DFT results

terbium monosulfide in No. 221 was studied in r2SCAN meta-GGA, where its second-highest principal plasma energy divided by the highest equals 1, its solar absorptivity of a planar surface equals 55 %, its T_vis (daylight, 10 nm thick film) equals 68 %, its LSPR quality factor −ε′/ε″ (λ = 633 nm) equals 0.00, its R(633 nm) equals 27 % and its reflectance difference between polarizations at 633 nm equals 0 points.
Within perturbation theory (r²SCAN), rhombohedral bismuth(III) telluride is found to have a high-frequency dielectric constant ε∞ used in the AMSET calculation of 24.0.
Within r2SCAN meta-GGA, Cr2Nb2C3 in No. 63 is found to have a shear modulus G of 123 GPa and a Young's modulus of 311 GPa.
Zr3Te2 in No. 139 was studied in r²SCAN+rVV10, where its mass density equals 6.86 g/cm³, its formation energy with respect to competing phases equals 43 meV per atom, its E_coh equals 5.44 eV per atom and its total DOS at the Fermi energy equals 0.37 per eV per atom.